{"formula": "trigonal AuCl", "sg": "P3221, No. 154", "xc": "r2SCAN+D4", "magnetization M [μB per atom]": 0.00}
{"formula": "triclinic CsSbTe2Se2", "sg": "P-1, No. 2", "xc": "r2SCAN+rVV10", "magnetization M [μB per atom]": 0.00}
{"formula": "Ba2Ta5Nb10O32", "sg": "R3", "xc": "DFT (r2SCAN)", "remark": "the magnetic order is undecided", "magnetization M [μB per atom]": 0.00}
{"formula": "monoclinic Mg5HfO4(BO3)2", "sg": "P2/m, No. 10", "xc": "DFT (r2SCAN)", "magnetization M [μB per atom]": 0.00}
{"formula": "Bi2FeCrO6", "sg": "Pc", "xc": "r2SCAN+U", "magnetization M [μB per atom]": 0.20}
{"formula": "TaVO4", "sg": "Pmm2", "xc": "r2SCAN+U", "remark": "the magnetic order is undecided", "magnetization M [μB per atom]": 0.06}
{"formula": "orthorhombic BeGeN2", "sg": "Pmc21, No. 26", "xc": "r2SCAN+rVV10", "magnetization M [μB per atom]": 0.00}
{"formula": "orthorhombic Be4AlPSe4", "sg": "Cmc21, No. 36", "xc": "hybrid DFT (HSE06)", "magnetization M [μB per atom]": 0.00}
{"formula": "monoclinic BiRuIrTeSeS", "sg": "P21, No. 4", "xc": "optB86b-vdW", "magnetization M [μB per atom]": 0.00}
{"formula": "NaAuO2", "sg": "P21/c", "xc": "DFT (r2SCAN)", "magnetization M [μB per atom]": 0.00}
{"formula": "Ba3Sb", "sg": "C2/m", "xc": "r2SCAN+rVV10", "remark": "the magnetic order is undecided", "magnetization M [μB per atom]": 0.25}
{"formula": "monoclinic Cs2CuVO5", "sg": "P21/m, No. 11", "xc": "r2SCAN+U", "magnetization M [μB per atom]": 0.00}
{"formula": "orthorhombic Mo2B", "sg": "Fddd, No. 70", "xc": "DFT (r2SCAN)", "magnetization M [μB per atom]": 0.00}
{"formula": "Sr4HgSi", "sg": "P21/m", "xc": "DFT (r2SCAN)", "magnetization M [μB per atom]": 0.00}
{"formula": "tetragonal Zn3As2", "sg": "P-421m, No. 113", "xc": "DFT (r2SCAN)", "magnetization M [μB per atom]": 0.00}
{"formula": "Ca2N", "sg": "R-3m", "xc": "vdW-DF3-opt2", "magnetization M [μB per atom]": 0.00}
{"formula": "In5SnIrSi2O8S", "sg": "I4", "xc": "r2SCANh", "magnetization M [μB per atom]": 0.00}
{"formula": "cubic Ti4As3", "sg": "I-43d, No. 220", "xc": "DFT-PBEsol", "magnetization M [μB per atom]": 0.00}
{"formula": "monoclinic Ba4Pt5Cd", "sg": "C2/m, No. 12", "xc": "DFT (r2SCAN)", "magnetization M [μB per atom]": 0.00}
{"formula": "Sn4Si2Se3S5", "sg": "P1", "xc": "r2SCAN+rVV10", "magnetization M [μB per atom]": 0.00}
{"formula": "cubic Sc3Ir4In", "sg": "Im-3m, No. 229", "xc": "DFT (r2SCAN)", "magnetization M [μB per atom]": 0.00}
{"formula": "hexagonal BaC6", "sg": "P63/mmc, No. 194", "xc": "DFT (r2SCAN)", "magnetization M [μB per atom]": 0.00}
{"formula": "trigonal GeSbSe", "sg": "P-3m1, No. 164", "xc": "rev-vdW-DF2", "magnetization M [μB per atom]": 0.00}
{"formula": "monoclinic Ba2PbSc2S6", "sg": "C2/c, No. 15", "xc": "DFT (r2SCAN)", "magnetization M [μB per atom]": 0.00}
{"formula": "tetragonal TiNb4MoSn2", "sg": "P-4m2, No. 115", "xc": "DFT (r2SCAN)", "magnetization M [μB per atom]": 0.00}
{"formula": "monoclinic Ti2O3", "sg": "C2/m, No. 12", "xc": "DFT (r2SCAN)", "magnetization M [μB per atom]": 0.00}
{"formula": "orthorhombic RbAg2Au3", "sg": "Cmmm, No. 65", "xc": "DFT (r2SCAN)", "magnetization M [μB per atom]": 0.00}
{"formula": "tetragonal scheelite BiVO4", "xc": "r2SCAN+D4", "magnetization M [μB per atom]": 0.00}
{"formula": "tetragonal Pd4CuH4", "sg": "I4/m, No. 87", "xc": "DFT-PBEsol", "magnetization M [μB per atom]": 0.00}
{"formula": "chalcopyrite NaPN2", "sg": "I-42d", "xc": "DFT (r2SCAN)", "magnetization M [μB per atom]": 0.00}
{"formula": "CuCdAuSiTe4", "sg": "I-4", "xc": "HSE06+D3", "magnetization M [μB per atom]": 0.00}
{"formula": "triclinic Na3CaFe2(PO4)3", "sg": "P-1, No. 2", "xc": "r2SCAN+U", "remark": "the magnetic order is undecided", "magnetization M [μB per atom]": 0.00}